DFT results

compound	symmetry	functional	result
Si$_7$Se$_{12}$S$_2$	I$\bar{4}$	r2SCAN	volume 43.8 Å³/atom
Rb$_2$Cu$_2$O$_3$	Ima2	r2SCAN+U	density 3.72 g/cm³; states at Fermi level 0.282 per eV per atom